compound, case, functional, remark, result
fluorine-functionalized amorphous Al2O3 at a coverage of 7.2 F/nm², "MoCl5 adsorbed, in-plane cell area 1.11 nm²", r²SCAN+rVV10, includes a rearrangement of the surface; one patch of a glass that a learned potential made; the adsorbed molecule has a nearly broken bond; the slab has a lower form, d_min(Mo_molecule–O_surface) 1.79 Å; d_min(Cl_molecule–Al_surface) 2.18 Å; maximum Mo-Cl bond strain in the molecule on adsorption 25 %; net Bader charge of the adsorbed molecule -0.51 e
Mo(110) with a (2×1) array of threefold-coordinated O adatoms at a coverage of 0.5 ML, "MoCl5 adsorbed on a full inhibitor layer of (dimethylamino)trimethylsilane (bound by SiMe3(NMe2) → SiC3H9* + C2H6N*; 1.1 per nm²), in-plane cell area 1.82 nm²", r²SCAN+rVV10, -, d_min(Mo_molecule–O_surface) 2.22 Å; d_min(Cl_molecule–Mo_surface) 2.49 Å; elevation of the precursor's Mo above the highest non-hydrogen atom of the undisturbed layer -0.6 Å; net Bader charge of the adsorbed molecule -1.12 e
amorphous MoO3 with 4.1 OH/nm² (model of the native oxide on Mo), "MoO2Cl2 adsorbed on a full inhibitor layer of acetic acid (bound by AcOH + OH* → C2H3O2* + H2O; 4.1 per nm²), in-plane cell area 1.46 nm²", r²SCAN+rVV10, a structure isn't fully relaxed; one patch of a glass that a learned potential made; the reference layer relaxed to a lower form, d_min(Mo_molecule–O_surface) 2.31 Å; elevation of the precursor's Mo above the highest non-hydrogen atom of the undisturbed layer 0.3 Å; net Bader charge of the adsorbed molecule -0.04 e